Simulation summary

| Formula | Case | Functional | Remark | Result |
|---|---|---|---|---|
| clean TiN(100) surface | reaction Hf(MeCp)2Me2 → C14H19Hf* + H* (by C-H scission, on the surface's metal atoms; Hf(MeCp)2Me2 = dimethylbis(methylcyclopentadienyl)hafnium), 1.78 nm² cell, gas at 10 Pa | transition-state theory on rev-vdW-DF2//r2SCAN+rVV10 | this method missed its lab check on sticking probabilities | Arrhenius activation energy of the reaction from the adsorbed state at 250 °C 1.36 eV; lg(k/s⁻¹) for the reaction starting from the adsorbed state, 250 °C -0.8; log10 of the reactive sticking coefficient at 250 °C -10.4 |
| (101) face of α-cristobalite (SiO2) bearing 4.9 chlorine atoms per square nanometer | reaction Cl* + MoOCl4 → MoOCl5* (bound by one of its O in the place of that Cl), 1.63 nm² cell | HSE06-D3(BJ)//r2SCAN+rVV10 | not checked against measurements | ΔEr for forming the adsorbed products from the non-interacting reactants -0.11 eV |
| hydroxylated monoclinic HfO2(-111), with 2.3 terminal OH and 2.3 bridging OH per nm² | tetrakis(dimethylamido)hafnium adsorbed on a full inhibitor layer of aniline (bound by aniline + OH* → C6H6N* + H2O; 4.6 per nm²), less one molecule per cell,, 1.31 nm² cell | r2SCAN+rVV10 | not checked against measurements | molecular E_ads, negative for exothermic adsorption -0.75 eV |
| bare W(110) surface | reaction C4H9S* + H2O → BuSH + OH* at a full inhibitor layer of butanethiol (bound by BuSH → C4H9S* + ½ H2; 6.1 per nm²), 1.48 nm² cell | RPBE//r2SCAN+rVV10 | r2SCAN+rVV10 missed its lab check on layers' densities and losses; includes a rearrangement of the surface | activation energy from the adsorbed state 0.34 eV |
| bare Cu(111) surface | dicarbonyl(cyclopentadienyl)cobalt adsorbed on a full inhibitor layer of acetylacetone (enol) (bound by Hacac → C5H7O2* + ½ H2; 2.7 per nm²), 1.48 nm² cell, gas at 10 Pa | transition-state theory on rev-vdW-DF2//r2SCAN+rVV10 | not checked against measurements; the inhibitors move aside, over an unknown barrier; with estimated vibrations | common logarithm of the fraction of sites occupied by the intact molecule at equilibrium at 250 °C, disregarding reactions -10.5 |
| bare Ru(0001) surface | H2O adsorbed on a full inhibitor layer of methanesulfonic acid (bound by MeSO3H → CH3SO3* + ½ H2; 5.7 per nm²), 1.57 nm² cell | r2SCAN+rVV10 | the reference surface relaxed to a lower form | change in the cell's dipole moment on adsorption (positive if its positive end points outward) 0.05 e Å; adsorption-induced change in work function, ΔW -0.07 eV; ΔE_ZPE of adsorption 0.07 eV; adsorption entropy ΔS_ads at 250 °C and 1 bar, harmonic approximation -120 J/(mol K) |